DFT results

| crystal | system | functional | net unpaired spin inside the atomic Voronoi polyhedron [electrons] |
|---|---|---|---|
| Si | Y<sub>i</sub>, charge +2, spin 1/2, about C3v symmetry, nucleus: Si with 4 Si at 2.35 Å, 5.99 Å from the atom with the most spin, mean of 3 alike | PBEsol on HSE06 geometries | 0.008 |
| β-CSi | V<sub>Si</sub>, 3C polytype, charge -1, spin 3/2, about Td symmetry, nucleus: Si with 4 C at 1.88 to 1.89 Å, 3.58 Å from the atom with the most spin, mean of 6 alike | r2SCAN on HSE06 geometries | 0.000 |